r2SCAN on HSE06 geometries predicts that substitutional Cr on the Al site in alpha-aluminum(III) oxide (charge +2, spin 1/2, about C1 symmetry, nucleus: O with 1 Cr at 1.82 Å and 3 Al at 1.92 to 2.07 Å, 1.82 Å from the atom with the most spin) (remark: the sign means little, as η is near 1) has an eQV_zz/h at the ¹⁷O nucleus of 3.72 MHz.
r2SCAN on HSE06 geometries predicts that the Si-W pair (Si_Hf–W_Hf) in monoclinic hafnium(IV) oxide (P21/c) (charge +1, spin 1/2, about C1 symmetry, nucleus: O with 1 W at 1.99 Å and 2 Hf at 2.10 to 2.14 Å, 1.99 Å from the atom with the most spin) has an eQV_zz/h at the ¹⁷O nucleus of -2.50 MHz and a spin-up minus spin-down electron count in the atom's Voronoi cell of 0.043 electrons.
r2SCAN on HSE06 geometries predicts that the Zr-Zr pair (Zr_Y–Zr_Y) in C-type yttrium sesquioxide (charge -1, spin 1/2, on the Y site with 6 O at a mean 2.28 Å and the Y site with 6 O at a mean 2.28 Å, about C1 symmetry, nucleus: O with 2 Zr at 2.16 to 2.33 Å and 2 Y at 2.27 to 2.30 Å, 2.16 Å from the atom with the most spin) has an eQV_zz/h at the ¹⁷O nucleus of -0.86 MHz and a spin-up minus spin-down electron count in the atom's Voronoi cell of 0.053 electrons.
r2SCAN on HSE06 geometries predicts that the Na-vacancy pair (Na_Mg–V_Mg) in magnesium monoxide (MgO) (charge 0, spin 3/2, about Cs symmetry, nucleus: O with 6 Mg at 2.09 to 2.16 Å, 2.77 Å from the atom with the most spin) has an eQV_zz/h at the ¹⁷O nucleus of -1.53 MHz and a spin-up minus spin-down electron count in the atom's Voronoi cell of 0.087 electrons.
r2SCAN on HSE06 geometries predicts that the Ga-F pair (Ga_Zr–F_i) in baddeleyite (zirconium(IV) oxide) (charge -1, spin 1/2, about C1 symmetry, nucleus: O with 3 Zr at 2.06 to 2.14 Å, 2.49 Å from the atom with the most spin) (remark: this charge is never the stable one) has an eQV_zz/h at the ¹⁷O nucleus of -0.86 MHz and a spin-up minus spin-down electron count in the atom's Voronoi cell of 0.042 electrons.
r2SCAN on HSE06 geometries predicts that the Al-La pair (Al_Hf–La_Zr) in hafnium zirconate (HfZrO4) (Pc) (polar orthorhombic phase, Hf and Zr in alternate (001) planes, charge -1, spin 1/2, about C1 symmetry, nucleus: O with 2 Zr at 2.05 to 2.16 Å and 1 Hf at 2.12 Å, 4.57 Å from the atom with the most spin) (remark: this charge is never the stable one) has an eQV_zz/h at the ¹⁷O nucleus of 1.50 MHz and a spin-up minus spin-down electron count in the atom's Voronoi cell of 0.019 electrons.
r2SCAN on HSE06 geometries gives Fe on Ga's site next to Zn on Ga's site in beta-Ga2O3 (C2/m) (charge -1, spin 5/2, on the Ga site with 4 O at a mean 1.84 Å and the Ga site with 6 O at a mean 2.00 Å, about C1 symmetry, nucleus: O with 2 Ga at 1.84 to 1.94 Å and 1 Fe at 1.97 Å, 1.97 Å from the atom with the most spin) an eQV_zz/h at the ¹⁷O nucleus of 4.10 MHz and a spin-up minus spin-down electron count in the atom's Voronoi cell of 0.147 electrons.